We ran DFT-r2SCAN on the (331) surface of Ta2NbRu (space group Fm-3m) and found that its work function is 4.07 eV.

When Y$_2$ZrN (space group Immm) is calculated with DFT-r2SCAN, the elongation of the equilibrium shape is 1.05, the flatness of the equilibrium shape is 1.355, the share of the equilibrium shape on its main form of face is 25 %, the mean surface energy of the equilibrium shape is 1.30 J/m², the formation energy of a 5 nm particle is -0.682 eV per atom and the sphericity of the equilibrium shape is 0.92.